crystal, space group, case, method, result, measured
EuMg5Ga2, #71, -, DFT (PBEsol), "crystal density 3.776 g/cm3; mean nearest-neighbor separation 2.776 Å; unit-cell parameter a 4.332 Å; cell length b 8.210 Å; length of lattice vector c 10.21 Å; ⟨dNN⟩ (Eu site, 4-fold coordination) 3.195 Å", -
C2H3P5O2, #19, -, rVV10, crystal density 1.892 g/cm3; mean nearest-neighbor separation 1.434 Å; unit-cell parameter a 3.972 Å; cell length b 10.43 Å; length of lattice vector c 18.13 Å; P-site bond distance averaged over the first neighbor shell 1.841 Å, -
Ti2Fe2Rh2ZnAl, #115, -, DFT (PBEsol), "crystal density 8.188 g/cm3; mean nearest-neighbor separation 2.547 Å; unit-cell parameter a 4.169 Å; length of lattice vector c 5.899 Å; ⟨dNN⟩ (Zn site, 8-fold coordination) 2.562 Å", -
Ag2HgGeS2Te2, #40, -, r2SCAN meta-GGA, crystal density 6.091 g/cm3; mean nearest-neighbor separation 2.477 Å; unit-cell parameter a 8.636 Å; cell length b 8.778 Å; length of lattice vector c 11.63 Å, -
CdBe4S2Se3, #119, -, DFT (PBEsol), "crystal density 4.231 g/cm3; mean nearest-neighbor separation 2.213 Å; unit-cell parameter a 3.634 Å; length of lattice vector c 26.72 Å; ⟨dNN⟩ (Be site, 4-fold coordination) 2.183 Å", -
NaNi2Ga, #194, -, DFT (PBEsol), "crystal density 4.819 g/cm3; mean nearest-neighbor separation 2.463 Å; unit-cell parameter a 4.058 Å; length of lattice vector c 10.15 Å; ⟨dNN⟩ (Na site, 2-fold coordination) 2.786 Å", -
La3CuZrS7, #173, -, DFT (PBEsol), "crystal density 4.809 g/cm3; mean nearest-neighbor separation 2.443 Å; unit-cell parameter a 9.979 Å; length of lattice vector c 6.373 Å; ⟨dNN⟩ (Zr site, 4-fold coordination) 2.398 Å", -
SnSb2O6, #15, -, r2SCAN meta-GGA, crystal density 6.616 g/cm3; mean nearest-neighbor separation 1.977 Å; unit-cell parameter a 17.20 Å; cell length b 4.851 Å; length of lattice vector c 5.515 Å; β angle of the conventional unit cell 90.83 deg, -
CdMgTiSe4, #82, -, r2SCAN meta-GGA, "crystal density 4.273 g/cm3; mean nearest-neighbor separation 2.464 Å; unit-cell parameter a 5.806 Å; length of lattice vector c 11.54 Å; ⟨dNN⟩ (Mg site, 4-fold coordination) 2.576 Å", -
PbNS3, R-3, -, r2SCAN+rVV10, "crystal density 5.171 g/cm3; mean nearest-neighbor separation 1.945 Å; unit-cell parameter a 6.161 Å; length of lattice vector c 18.60 Å; ⟨dNN⟩ (Pb site, 6-fold coordination) 3.063 Å", -
CsInSnF6, #149, -, HSE06 hybrid DFT, "crystal density 3.706 g/cm3; mean nearest-neighbor separation 2.189 Å; unit-cell parameter a 6.568 Å; length of lattice vector c 5.761 Å; ⟨dNN⟩ (In site, 6-fold coordination) 2.731 Å", -
Eu2MnH6, P-3m1, -, DFT (PBEsol), "crystal density 7.090 g/cm3; mean nearest-neighbor separation 1.851 Å; unit-cell parameter a 4.900 Å; length of lattice vector c 4.111 Å; ⟨dNN⟩ (Mn site, 6-fold coordination) 1.679 Å", -
Ca2CoO2Cl2, #139, -, r2SCAN+rVV10, "crystal density 3.640 g/cm3; mean nearest-neighbor separation 2.295 Å; unit-cell parameter a 3.905 Å; length of lattice vector c 14.48 Å; ⟨dNN⟩ (Ca site, 4-fold coordination) 2.476 Å", -
Y2ScNi9, #166, -, r2SCAN meta-GGA, crystal density 7.543 g/cm3; mean nearest-neighbor separation 2.503 Å; unit-cell parameter a 4.872 Å; length of lattice vector c 24.13 Å; Ni-site bond distance averaged over the first neighbor shell 2.435 Å, -
TaWSi, #189, -, r2SCAN meta-GGA, "crystal density 14.21 g/cm3; mean nearest-neighbor separation 2.560 Å; unit-cell parameter a 6.922 Å; length of lattice vector c 3.318 Å; ⟨dNN⟩ (W site, 4-fold coordination) 2.523 Å", -
CdWF6, #148, -, DFT (PBEsol), "crystal density 3.736 g/cm3; mean nearest-neighbor separation 2.055 Å; unit-cell parameter a 5.912 Å; length of lattice vector c 18.07 Å; ⟨dNN⟩ (W site, 6-fold coordination) 1.850 Å", -
MnW5, #65, spins alternating (010) planes, DFT (PBEsol), crystal density 18.03 g/cm3; mean nearest-neighbor separation 2.652 Å, -
Mg6TiO8, #225, +2% uniaxial strain along [001], HSE06 hybrid DFT, crystal density 3.541 g/cm3; mean nearest-neighbor separation 2.027 Å; shortest Mg nearest-neighbour distance 2.095 Å; d_max from Mg to its first coordination shell 2.153 Å; ⟨ε⊥⟩ -0.509 %, -
C10H10Cl2ZnN6O2, #2, -, HSE06+D3, "crystal density 1.983 g/cm3; mean nearest-neighbor separation 1.262 Å; unit-cell parameter a 3.590 Å; cell length b 6.564 Å; length of lattice vector c 14.04 Å; ⟨dNN⟩ (Zn site, 6-fold coordination) 2.386 Å", -
RaMgBiH, #156, -, r2SCAN meta-GGA, "crystal density 6.713 g/cm3; mean nearest-neighbor separation 2.382 Å; unit-cell parameter a 4.879 Å; length of lattice vector c 5.523 Å; ⟨dNN⟩ (Bi site, 3-fold coordination) 2.878 Å", -
AlCrNi2C, #123, -, r2SCAN meta-GGA, "crystal density 6.373 g/cm3; mean nearest-neighbor separation 2.049 Å; unit-cell parameter a 3.784 Å; length of lattice vector c 3.793 Å; ⟨dNN⟩ (Cr site, 2-fold coordination) 1.896 Å", -
Cs2HgS2, #12, -, DFT (PBEsol), crystal density 4.621 g/cm3; mean nearest-neighbor separation 2.809 Å; unit-cell parameter a 15.39 Å; cell length b 5.493 Å; length of lattice vector c 4.511 Å; β angle of the conventional unit cell 90.43 deg, -
Sc5Ga3N8, #21, -, HSE06 hybrid DFT, crystal density 5.295 g/cm3; mean nearest-neighbor separation 2.143 Å; unit-cell parameter a 6.286 Å; cell length b 8.664 Å; length of lattice vector c 6.288 Å, -
Cu3SbSe4, #38, -, r2SCAN meta-GGA, crystal density 5.993 g/cm3; mean nearest-neighbor separation 2.426 Å, Cu3SbSe4 (I-42m): density 5.77 g/cm³